Computed values

(10-11) Nb3W4 surface (R-3m), 7.7 Å thin film
functional: r2SCAN meta-GGA
mean distance to the nearest neighbour: 2.610 Å
distance between the film's outermost nuclei: 6.544 Å
shortest distance between two atoms: 2.500 Å

(100) Ba2Bi2Sn surface (Cmc21), 9.4 Å thin film
functional: HSE06 hybrid DFT
mean distance to the nearest neighbour: 3.173 Å
distance between the film's outermost nuclei: 8.006 Å
shortest distance between two atoms: 2.949 Å

GeSb2SeTe3 (Pm), 2D form, thickness 1 layer
functional: r²SCAN+rVV10
mean distance to the nearest neighbour: 2.893 Å
height between the outermost atoms: 11.13 Å
lattice constant a: 4.163 Å
lattice constant b: 7.188 Å

BaTa2O6 (P-31m), (10-11) surface, 10.7 Å film
functional: r2SCAN meta-GGA
mean distance to the nearest neighbour: 1.996 Å
distance between the film's outermost nuclei: 9.529 Å
shortest distance between two atoms: 1.806 Å

(11-20) C2Ga2TaTi3 surface (P3m1), 6.1 Å thin film
functional: r2SCAN meta-GGA
mean distance to the nearest neighbour: 2.195 Å
distance between the film's outermost nuclei: 4.664 Å
shortest distance between two atoms: 1.995 Å

Br4NbOTl (C2), 2D form, thickness 1 layer
functional: r²SCAN+rVV10
mean distance to the nearest neighbour: 2.443 Å
height between the outermost atoms: 3.612 Å
lattice constant a: 3.967 Å
lattice constant b: 7.635 Å

(10-10) In3RuY2 surface (P63/mmc), 10.0 Å thin film
functional: r2SCAN meta-GGA
mean distance to the nearest neighbour: 2.946 Å
distance between the film's outermost nuclei: 8.802 Å
shortest distance between two atoms: 2.749 Å

(001) Al2AuCa surface (Cmcm), 7.0 Å thin film
functional: r2SCAN meta-GGA
mean distance to the nearest neighbour: 2.653 Å
distance between the film's outermost nuclei: 5.969 Å
shortest distance between two atoms: 2.547 Å

(11-20) AuInSc surface (P-6m2), 4.7 Å thin film
functional: r2SCAN meta-GGA
mean distance to the nearest neighbour: 2.856 Å
distance between the film's outermost nuclei: 3.201 Å
shortest distance between two atoms: 2.855 Å

(100) BaGa2Pt2 surface (P4/nmm), 4.4 Å thin film
functional: r2SCAN meta-GGA
mean distance to the nearest neighbour: 2.599 Å
distance between the film's outermost nuclei: 2.726 Å
shortest distance between two atoms: 2.472 Å

(100) GeHgK2Se4 surface (I-42m), 15.9 Å thin film
functional: HSE06 hybrid DFT
mean distance to the nearest neighbour: 2.651 Å
distance between the film's outermost nuclei: 14.88 Å
shortest distance between two atoms: 2.372 Å

(100) Ag2GeTe3 surface (Imm2), 8.9 Å thin film
functional: r2SCAN meta-GGA
mean distance to the nearest neighbour: 2.612 Å
distance between the film's outermost nuclei: 7.370 Å
shortest distance between two atoms: 2.501 Å

(11-20) CdPb3Te4 surface (R-3m), 4.5 Å thin film
functional: r2SCAN meta-GGA
mean distance to the nearest neighbour: 2.964 Å
distance between the film's outermost nuclei: 2.592 Å
shortest distance between two atoms: 2.895 Å

CoPt2O6 (P-31m), (10-10) surface, 13.2 Å film
functional: r2SCAN meta-GGA
mean distance to the nearest neighbour: 1.956 Å
distance between the film's outermost nuclei: 11.81 Å
shortest distance between two atoms: 1.895 Å

(010) Ag2Al surface (Cm), 8.7 Å thin film
functional: r2SCAN meta-GGA
mean distance to the nearest neighbour: 2.695 Å
distance between the film's outermost nuclei: 7.277 Å
shortest distance between two atoms: 2.648 Å

NbRu3Ti2, (110)-oriented slab, roughly 9 Å in thickness, a {110} face of the cubic parent, outermost ruthenium substituted with aluminum
functional: DFT (PBEsol)
mean distance to the nearest neighbour: 2.610 Å
height between the outermost atoms: 7.265 Å
distance from a replaced site to the nearest atom of the rest of the film: 2.676 Å

MgMoN2 (P63/mmc), (11-20) surface, 4.3 Å film
functional: r2SCAN meta-GGA
mean distance to the nearest neighbour: 1.919 Å
distance between the film's outermost nuclei: 3.031 Å
shortest distance between two atoms: 1.830 Å

Cu2GeSe3 (Cmc21), (110) surface, 11.7 Å film
functional: HSE06 hybrid DFT
mean distance to the nearest neighbour: 2.352 Å
distance between the film's outermost nuclei: 10.29 Å
shortest distance between two atoms: 2.275 Å

(001) InPdSr surface (Pnma), 8.5 Å thin film
functional: r2SCAN meta-GGA
mean distance to the nearest neighbour: 2.882 Å
distance between the film's outermost nuclei: 7.554 Å
shortest distance between two atoms: 2.696 Å

(10-11) Se3Ti2 surface (R-3c), 7.8 Å thin film
functional: r2SCAN meta-GGA
mean distance to the nearest neighbour: 2.415 Å
distance between the film's outermost nuclei: 7.641 Å
shortest distance between two atoms: 2.369 Å

Cs2MnSnTe4 (Fddd), (001) surface, 6.3 Å film
functional: DFT (PBEsol)
mean distance to the nearest neighbour: 3.014 Å
distance between the film's outermost nuclei: 3.250 Å
shortest distance between two atoms: 2.721 Å

(110) GePdY2 surface (Amm2), 11.5 Å thin film
functional: r2SCAN meta-GGA
mean distance to the nearest neighbour: 2.828 Å
distance between the film's outermost nuclei: 9.986 Å
shortest distance between two atoms: 2.731 Å

(100) Ag3Pd surface (Pmmn), 11.6 Å thin film
functional: r2SCAN meta-GGA
mean distance to the nearest neighbour: 2.822 Å
distance between the film's outermost nuclei: 9.406 Å
shortest distance between two atoms: 2.802 Å

Mn4Co3Ni (I4/mmm), (100) surface, 4.0 Å film
functional: r2SCAN meta-GGA
mean distance to the nearest neighbour: 2.433 Å
distance between the film's outermost nuclei: 2.163 Å
shortest distance between two atoms: 2.396 Å

Rb2NaZrOF5 (I4mm), (100) surface, 9.2 Å film
functional: r2SCAN meta-GGA
mean distance to the nearest neighbour: 2.226 Å
distance between the film's outermost nuclei: 8.747 Å
shortest distance between two atoms: 1.860 Å

(010) ordered TiTa0.5Nb1.5 surface (P-1), 16.0 Å thin film
functional: r2SCAN meta-GGA
mean distance to the nearest neighbour: 2.730 Å
distance between the film's outermost nuclei: 14.51 Å
shortest distance between two atoms: 2.603 Å

(100) CsRbSbTl surface (Imm2), 4.6 Å thin film
functional: DFT (PBEsol)
mean distance to the nearest neighbour: 3.245 Å
distance between the film's outermost nuclei: 4.653 Å
shortest distance between two atoms: 2.802 Å

(101) GaRu2Sc3 surface (P4/mmm), 12.2 Å thin film
functional: r2SCAN meta-GGA
mean distance to the nearest neighbour: 2.685 Å
distance between the film's outermost nuclei: 10.94 Å
shortest distance between two atoms: 2.567 Å

(001) N3Sc2Zr surface (Immm), 4.8 Å thin film
functional: r2SCAN meta-GGA
mean distance to the nearest neighbour: 2.202 Å
distance between the film's outermost nuclei: 3.058 Å
shortest distance between two atoms: 2.189 Å

(11-20) Cl6GeRbV surface (P312), 13.0 Å thin film
functional: DFT (PBEsol)
mean distance to the nearest neighbour: 2.430 Å
distance between the film's outermost nuclei: 12.61 Å
shortest distance between two atoms: 2.185 Å

(010) As2Pd3 surface (Ibam), 10.2 Å thin film
functional: r2SCAN meta-GGA
mean distance to the nearest neighbour: 2.447 Å
distance between the film's outermost nuclei: 8.029 Å
shortest distance between two atoms: 2.401 Å

InAlS2 (I4/mcm), (100) surface, 7.8 Å film
functional: r2SCAN meta-GGA
mean distance to the nearest neighbour: 2.368 Å
distance between the film's outermost nuclei: 6.103 Å
shortest distance between two atoms: 2.250 Å